DFT results

NOZr4 [C2/c] | r2SCAN | resistivity × MFP, worst axis 24.4 ×10⁻¹⁶ Ω m²
Ca2RuPdN [P4/mmm] | r2SCAN | CIELAB lightness L* 82 | a* coordinate in CIELAB color space 3 | yellowness (b*) 14 | C*ab 15
AuC2SbY4 [P-6m2] | r2SCAN | optical absorption per unit volume of a small spherical particle in water between 400 and 700 nm 18 μm²/μm³ | optical absorption per unit volume of a small spherical particle in water between 700 and 1350 nm 7.1 μm²/μm³
C11H9F3RuS [P-1] | r²SCAN+rVV10 | nearest-neighbour C–H distance 1.08 angstrom | nearest-neighbour C–F distance 1.34 angstrom | NN C–C separation 1.42 angstrom | nearest-neighbour C–S distance 1.75 angstrom | nearest-neighbour Ru–C distance 2.15 angstrom
BiZr4N2S [P-6m2] | r2SCAN | optical absorption per unit volume of a small spherical particle in water between 400 and 700 nm 17 μm²/μm³ | optical absorption per unit volume of a small spherical particle in water between 700 and 1350 nm 4.4 μm²/μm³
EuO12P4Tl2 [I-4] | r2SCAN | nearest-neighbour P–O distance 1.48 angstrom | nearest-neighbour Eu–O distance 2.55 angstrom | nearest-neighbour Tl–O distance 2.87 angstrom
Sc2Cu2P3 [C2/m] | r2SCAN | mean atomic volume 15.9 Å³/atom
C9H12CuN4O6 [P-1] | r²SCAN+rVV10 shifted to the HSE06 gap | refractive index at 589 nm for light polarized at 24° to b 1.54 | refractive index n at 47° from [100] (λ = 589 nm) 1.68 | refractive index n at 46° from [100] (λ = 589 nm) 1.76
Al2Fe9Ta [P4/mmm] | r2SCAN | on-site magnetic moment m_Ta -0.62 Bohr magnetons | on-site magnetic moment m_Al -0.16 Bohr magnetons
Ti2Rh9Sn [P4/mmm] | r2SCAN | mean net atomic charge of Ti from Bader analysis 1.57 e | mean net atomic charge of Rh from Bader analysis -0.45 e | mean net atomic charge of Sn from Bader analysis 0.87 e
C8H12Cl2O4 [P2_1/c] | r²SCAN+rVV10 | electron m* (∥ b) 4.8 m₀ | me* (3° from [001]) 12 m₀ | electron effective mass m* along a direction tilted 3° from the reciprocal axis a* 22 m₀
Hf3Si4Y2 [P2_1/c] | r2SCAN | Vzz(Y) 3.98 ×10²¹ V/m² | ηQ(Y) 0.64
AsTeZr [Immm] | HSE06 | calculated energy gap including spin-orbit interaction 0.00 eV
ErCr4Al8 [I4/mmm] | r2SCAN | unscreened plasma frequency 2.16 eV | root-mean-square Fermi velocity 3.22 ×10⁵ m/s | ρλ 36.1 ×10⁻¹⁶ Ω m² | minimum plasma energy ħω_p 1.56 eV | maximum plasma energy ħω_p 2.40 eV | ρ0λ along the best axis 29.8 ×10⁻¹⁶ Ω m²
O7Pu2Si2 [C2/m] | r²SCAN shifted to the HSE06 gap | refractive index (589 nm, 11° from c) 1.75 | refractive index n at 22° from [100] (λ = 589 nm) 1.83 | index of refraction for b-polarized light (589 nm) 1.88
Co2PtTi2 [P4/mbm] | r2SCAN | DOS at EF 0.54 per eV per atom
Al2CuPd6 [P4_2/mnm] | r2SCAN | mean imaginary part of the interband dielectric function from 800 to 2500 nm 33
GaAl4 [R-3m] | r2SCAN | average QTAIM atomic volume of Ga 18.3 Å^3 | average QTAIM atomic volume of Al 15.6 Å^3
Pu2Cl2F3 [C2/m] | r2SCAN | mean atomic volume 18.4 Å³/atom
La3ScSe6 [Pnnm] | r²SCAN+rVV10 | electron DOS mass mde 0.50 m₀ | conduction-band effective DOS at room temperature 8.9e+18 per cm³ | gap to the next-higher conduction band 0.20 eV | hole effective mass mp* 0.50 m₀ | effective hole mass for density of states calculations 0.59 m₀ | effective density of states in the valence band at room temperature 1.1e+19 per cm³
MgPtAuZn [I-4m2] | r2SCAN | resistivity × MFP, worst axis 10.6 ×10⁻¹⁶ Ω m²
CdCsF5Rb2 [Immm] | r²SCAN with spin–orbit coupling | spin splitting ΔEVB 0.00 meV | VB spin-splitting coefficient α 0.00 eV Å | CB spin splitting 0.00 meV | spin-splitting strength α in the conduction band 0.00 eV Å
CoO6Sr2Te [P-1] | r²SCAN+U | Vzz(Sr) 2.79 ×10²¹ V/m² | ηQ(Sr) 0.94 | absolute value of the nuclear quadrupole coupling constant of strontium 20.6 MHz | highest nuclear quadrupole resonance frequency of strontium 3.17 MHz | Vzz(Co) 8.79 ×10²¹ V/m² | ηQ(Co) 0.01
VWMo [Cm] | r2SCAN | unscreened plasma frequency 6.35 eV | root-mean-square Fermi velocity 6.76 ×10⁵ m/s | ρλ 8.73 ×10⁻¹⁶ Ω m² | minimum plasma energy ħω_p 6.11 eV | maximum plasma energy ħω_p 6.52 eV | ρ0λ along the best axis 8.27 ×10⁻¹⁶ Ω m²